transition-state theory on HSE06-D3(BJ)//r2SCAN+rVV10 with a ωB97M-V cluster correction gives the etch step (*Si)2(*SiH)SiF + HF(g) + H2O(g) → (*Si)2SiF2 + *SiH2 + H2O(g) (HF breaking the Si-Si dimer bond, with H2O as the proton's relay; biaxially strained by -2%) on H-Si(100) surface (2×1, 1 H on each dimer atom) (1.14 nm² cell) (remark: r2SCAN+rVV10 missed its lab check on barriers) a log₁₀[k(25 °C)/s⁻¹] for reaction from the adsorbed complex of -7.3, a log₁₀[k(250 °C)/s⁻¹] for reaction from the adsorbed complex of 0.5 and a log₁₀[k(600 °C)/s⁻¹] for reaction from the adsorbed complex of 4.6.